[HSE06 on r2SCAN geometries] low-density amorphous InGaZnO4 (5.53 g/cm³), Ga atom (bonded to 4 O; 3.93 Å from the defect) at an O vacancy (charge +2; the missing O was bonded to 1 In, 1 Ga and 1 Zn; nearest metals Zn at 2.4 Å, In at 2.5 Å, Ga at 2.7 Å, Zn at 3.0 Å and In at 3.2 Å) (remark: such values missed their lab check; a learned potential made the glass): ⁷¹Ga quadrupolar coupling constant C_Q = 18.7 MHz